Computed values

Formula  System  Functional  Remark  ΔE vs. bulk rutile (P42/mnm) + free NH3 at 0 K [meV per cation]
a free-standing (101) film of 6 cation layers cut from rutile (P42/mnm) TiO2  2×1 cell, with 2 NH3 taken up on each face per 50 Å² cell  r2SCAN on r2SCAN+rVV10 geometries  not checked against measurements; these methods wrongly put other TiO2 phases below rutile  108.6